HSE06 run on zinc blende cadmium(II) sulfide (F4̄3m, no. 216), Si at the Cd position (remark: this charge state isn't settled) finished: shortest Si–S bond length, q = +2 = 2.18 Å, Δr(Si) from the lattice site, q = +2 = 0.01 Å